We ran HSE on the (100) surface of InRh3 in No. 139 (film thickness 7.9 Å) and found that its computed bandgap is 0.00 eV. When Mn2SeSO8 in No. 38 is calculated with BLYP+U, the computed bandgap is 2.23 eV. We ran r²SCAN on Ni2TiSi3 in No. 139 and found that its computed bandgap is 0.00 eV. When PbCa7O4Po4 in No. 121 is calculated with HSE, the computed bandgap is 2.46 eV. We ran HSE on the (001) surface of β-SnLi in No. 141 (film thickness 17.1 Å) and found that its computed bandgap is 0.00 eV. When bulk SnLi (phase not stated) is measured, the band gap is 0 eV (metallic, no gap). When Mo2CoNi4Cu in P4/mmm is calculated with PBEsol+DMFT, the computed bandgap is 0.00 eV. When the (10-10) surface of AlNiPdHf in No. 164 (film thickness 10.8 Å) is calculated with HSE, the computed bandgap is 0.00 eV. We ran HSE03 on MgPbAsO4F in No. 15 and found that its computed bandgap is 4.50 eV. We ran BEEF-vdW on Rh3Ni3MnTa in No. 38 and found that its computed bandgap is 0.00 eV. When Zn2HgSe3 in No. 9 is calculated with HSE03, the computed bandgap is 1.20 eV. When the (100) surface of Eu2CN2Cl2 in C2/m (4.7 Å film) is calculated with HSE12, the computed bandgap is 3.19 eV. We ran HSEsol on RuLiO3 in No. 62 and found that its computed bandgap is 0.00 eV. When the (001) surface of CrW2 in No. 63 (film thickness 10.9 Å) is calculated with r²SCAN, the computed bandgap is 0.00 eV. We ran LDA on the (010) surface of Al2Cs2P2S in No. 12 (film thickness 5.9 Å) and found that its computed bandgap is 1.23 eV. When Ru6ZrSc5 in No. 71 is calculated with HSE, the computed bandgap is 0.00 eV. When a (100)-oriented film of SnInZn2Ba (slab thickness of about 9 Å, indexed in the ordered cell, In atoms nearest the surface replaced with Ga) is calculated with SOGGA, the computed bandgap is 0.00 eV.